According to r2SCAN, BaSnO2 [P2_1/c] has a highest lattice vibrational frequency of 621 cm⁻¹, an average phonon frequency ⟨ω⟩ of 222 cm⁻¹, a T_D derived from the average phonon frequency of 425 K, a largest gap in the phonon spectrum of 44 cm⁻¹, a vibrational energy at 0 K of 41.2 meV/atom and a mass-specific isochoric heat capacity at 298 K of 0.305 J/(g K).